Calculated properties

Crystal, Symmetry, Case, Functional, Remark, Result, expt.
Y2Pt3CuGe4, C222, "Ir-for-Pt substitution (Ir(Pt)) (4-fold site), 1 in 9", DFT-HSE06, -, density of states within about 0.4 eV of the Fermi energy 0.349 states/eV per atom, -
ilmenite-type MgGeO3, R-3, "Co substituting for Mg, 25% Co", PBEsol+U, -, total magnetization of the cell 3 μB; maximum local spin moment 2.721 μB, -
CaMgAuIn, -, "thin (110)-oriented layer, about 12 Å thick (on the ordered crystal's own axes), with Zn for the outermost In", DFT-PBEsol, doubtful, density of states within about 0.2 eV of the Fermi energy 0.594 states/eV per atom, -
KTaN2, I-42d, -, r2SCAN+rVV10, -, harmonic average of the effective mass of holes over crystal directions 0.979 m0, -
AlB2AsPSb, Cm, -, DFT-HSE06, -, K0 105 GPa, -
V3Mo, Cmcm, -, PET-OMAD-S (machine-learned potential), -, enthalpy of formation -0.08 eV per atom, -
Mo3S2Se4, -, "As-for-S substitution (As(S)) (site 2 of 2) in a sheet, 16.7% As", HISS, doubtful, electron affinity (EA) 5.33 eV, -
Ni2SiO4, Fd-3m, -, rigid-ion Morse (force field), -, K0 201 GPa, "bulk modulus 214 GPa (γ (spinel), 298 K, isothermal)"
YRhSb (110), F-43m, 4.6 Å film, DFT-PBEsol, -, density of states within about 0.2 eV of the Fermi energy 0.800 states/eV per atom, -
IrNiCu2 (110), P4mm, 9.2 Å film, DFT-PBEsol, -, density of states within about 0.2 eV of the Fermi energy 1.268 states/eV per atom, -
Mo2CrMn3, R-3m, -, r2SCAN+rVV10, -, density of states within about 0.4 eV of the Fermi energy 1.235 states/eV per atom, -
Sr2Cu6As5, I4/mmm, -, PET-OMat-S (machine-learned potential), -, enthalpy of formation -0.38 eV per atom, -
U2Ir2Tl, P4/mbm, -, EV93, -, density of states within about 0.4 eV of the Fermi energy 1.852 states/eV per atom; spin polarization near the Fermi level 53.15 %; maximum local spin moment 1.595 μB, -
MgTiCu4, F-43m, -, DFT-PBEsol, -, density of states within about 0.4 eV of the Fermi energy 0.684 states/eV per atom, -
Sr3CaCu2Sb2, P-4m2, -, HSE12s, doubtful: it includes the strain energy of another functional's geometry, alloy formation enthalpy from the Fm-3m parent compounds Sr2CuSb and Ca2CuSb 7.768 meV per atom, -
Cu4NiSi2S7, P1, "Cd-for-Cu substitution (Cd(Cu)) (site 2 of 2), 1 in 8", DFT-r2SCAN, -, density of states within about 0.4 eV of the Fermi energy 0.175 states/eV per atom; spin polarization near the Fermi level -57.25 %; total magnetization of the cell 3 μB; maximum local spin moment 1.174 μB, -